DFT results

clean, stepped (001) surface of silicon (2×1, SB steps, rebonded edge), reaction PH3(g) → PH2* + H* (dissociative adsorption) at two neighbouring rebonded atoms at a step's foot (bare Si and bare Si), 4.73 nm² cell by HSE06-D3(BJ)//r2SCAN+rVV10 (remark: r2SCAN+rVV10 missed its lab check on barriers; a structure isn't fully relaxed; other bonds change too; the steps were kept buckled, though a level form with spins is lower in some methods) → ΔE‡_rev 1.38 eV
low-density non-crystalline InGaZnO4 (mass density 5.24 g/cm³), In atom (with a share of the trapped electrons; neighbours O at 2.06, 2.10, 2.24 and 2.60 Å; nearest metal In at 2.78 Å; 4.71 Å from the defect) at interstitial H (charge -1; as a hydroxyl; nearest metals Zn at 2.3 Å, Zn at 2.6 Å, In at 2.9 Å, In at 3.0 Å and In at 3.3 Å) by HSE06 ΔSCF on r2SCAN geometries (remark: not checked against measurements; a learned potential made the glass; metals trap two of the electrons, and in HSE06 such forms are almost never as stable as charge +1; without the cell's charged background, about 0.2 eV higher per unit of positive charge) → XPS chemical shift ΔEb of the In 3d level relative to its mean in the defect-free film 0.40 eV
titanium mononitride (Fm-3m, cubic), kink in a ledge lying along [010] on the (100) surface plane, unreconstructed, from the vicinal (21 -1 5) surface with kinks 10.5 Å apart and terraces 8.8 Å wide, mean of its two sorts of kink by RPBE on rescaled PBEsol geometries (remark: the same calculation in r2SCAN+rVV10 missed its lab check; a single point with large forces left, so relaxing it would change the energy) → energy cost of forming a single kink 437 meV
CF2O_ads on rhodium (111) by rev-vdW-DF2 (remark: this method missed its lab check on binding energies) → G_ads (harmonic), 10 Pa, 200 °C 0.70 eV, G_ads (harmonic), 10 Pa, 300 °C 0.96 eV, G_ads (harmonic), 10 Pa, 400 °C 1.22 eV
gaseous HfCl3, name: hafnium trichloride by ωB97M-V without VV10//ωB97X-D3(BJ) (remark: not checked against measurements) → mean electronic polarisability at zero frequency 12.6 Å^3
clean amorphous HfO2 surface, etch step *Hf + *OH + HF(g) → *Hf-F + H2O(g) (HF turning OH into H2O; once the site has reacted with 1 HF), 1.19 nm² cell by r2SCAN+rVV10 (remark: one patch of a glass that a learned potential made) → Hf-F separation at the saddle point (bond formed in the reaction) 2.17 Å, O-H separation at the saddle point (bond formed in the reaction) 1.18 Å, fluorine-hydrogen distance in the transition-state geometry, for the bond that breaks 1.16 Å, O–Hf distance at the saddle point, shorter of two bonds broken by the reaction 2.13 Å, O-Hf distance at the transition state, a bond that the reaction breaks, longer of two 2.50 Å, lower bound on ν‡, the imaginary frequency at the saddle point 237 cm^-1
non-crystalline Si3N4 with 4.3 surface NH2 and 4.3 surface NH per square nanometer, reaction N-H* + MoOF4 → N-MoOF3* + HF at a full inhibitor layer of acetic acid (bound by AcOH + NH2* → C2H3O2* + NH3; 4.3 per nm²), less one molecule per cell,, 1.16 nm² cell by rev-vdW-DF2//r2SCAN+rVV10 (remark: not checked against measurements; its edge-sharing tetrahedra may be unusually reactive; one patch of a glass that a learned potential made; the slab has a lower form) → ΔETS (vs. separated reactants) 0.09 eV, activation energy from the adsorbed state 1.15 eV, ETS(inhibited) − ETS(uninhibited), each at its best site 0.68 eV, reaction energy to the adsorbed products, relative to the separated reactants -0.62 eV, reaction energy from the separated reactants to the separated products -0.09 eV
hydroxylated wurtzite ZnO(0001) (5.6 bridging OH/nm²), F atom (bonded to Zn of the surface; accepting 2 H bonds from O) of reacted HF (split into F (on Zn) and H (on O)), coverage 0.92 per nm² by HSE06 ΔSCF on r2SCAN+rVV10 geometries (remark: not checked against measurements; the slab has an unscreened polarization field; other products may be lower) → F 1s core-level shift with respect to H-bound F in gaseous HF -7.58 eV